Task: estimate the PBE result for Rb2Mn6Se7 in C2/m.
Answer: cell volume per atom 30 A^3/atom

Q: What does DD-r²SCANH with spin-orbit coupling give for Cd4BeSe5 in I-4?
A: The theoretical VBM–CBM gap is 2.2 eV.

Q: What does r²SCAN give for AcMn2Ge2 in I4/mmm?
A: The energy released on N2 uptake is 1.52 eV per molecule and the relative mass taken up as N2 in the first step is 3.9 %.

Q: What does r²SCAN with spin-orbit coupling give for AgAuS in Pnma?
A: The valence-band-edge spin splitting calculated with r²SCAN is 0.000 meV, the Rashba parameter at the VBM (r2SCAN) is 0.00 eV Å, the CBM spin splitting (r2SCAN) is 0.000 meV, the αR (CBM, r2SCAN) is 0.00 eV Å and the ΔE_valley (VBM, r2SCAN) is 0.000 meV.

Q: What does G0W0@r²SCAN give for ordered W0.5Mo0.5O3 in R3?
A: The lowest direct QP gap from one-shot GW starting from r2SCAN is 3.84 eV and the difference between the direct and fundamental band gaps (G0W0 from r2SCAN) is 0.03 eV.

Q: What does HSE06 give for LuBiF6 in Fm-3m?
A: The theoretical Eg^dir is 6.78 eV.

Task: estimate the r²SCAN result for LaMnRhGe2 in I-4m2.
Answer: net spin moment 0.0 μB/atom

Task: estimate the r²SCAN+U+rVV10 result for MnNbF6 in Fm-3m.
Answer: formation energy -3.1 eV per atom